Formula	Space group	System	Theory	Remark	Energy of formation [eV]
GeSi2O6	C2	neutral germanium vacancy defect (Vac_Ge), 36-atom cell, from the pure elements	SCAN	doubtful: it includes the strain energy of another functional's geometry	13.1
Ca2Si3C	R32	neutral carbon vacancy defect (Vac_C), 24-atom cell, from the pure elements	DFT-PBE	-	-0.9
PbCdSSe	R3m	neutral sulfur-on-selenium antisite (S_Se), 28-atom cell, from the pure elements	MACE-MPA-0 (machine-learned potential)	doubtful: it includes the strain energy of another functional's geometry	0.0
WC-type niobium nitride	-	neutral nitrogen vacancy defect (Vac_N), 36-atom cell, Nb-rich	SevenNet-l3i5 (machine-learned potential)	-	1.3